DFT results

| Formula | Case | Method | Remark | Result |
|---|---|---|---|---|
| N diffusing along the (112̄3)[11̄00] STGB of hcp Ru | - | RPBE | the same calculation in r2SCAN missed its lab check | Em(N_i) along [11̄00] 0.75 eV; Em(N_i) along [112̄2̄] 0.83 eV |
| N diffusion along the coherent interface of Ir(111) with Ru(0001) | matched at 1:1 surface cells, rotated by 0°, Ru strained by 0.5% and 0.5% | DFT (r2SCAN) | this method missed its lab check; an idealized interface | Em(N_i) along [1̄01] 1.68 eV; Em(N_i) along [12̄1] 1.68 eV |
| grain-boundary diffusion of N in the fcc Cu Σ5 (001) twist boundary | - | RPBE | the same calculation in r2SCAN missed its lab check; may depend on the cell's width | Em(N_i) along [310] 0.42 eV; Em(N_i) along [1̄30] 0.43 eV |
| N diffusion along the Σ11 (332)[1-10] symmetric tilt grain boundary in bcc Mo | - | DFT (r2SCAN) | this method missed its lab check | Em(N_i) along [11̄0] 2.05 eV; Em(N_i) along [113̄] 1.45 eV |
| diffusion of nitrogen in bulk tungsten | - | RPBE | the same calculation in r2SCAN missed its lab check | E_mig (interstitial N) 0.68 eV |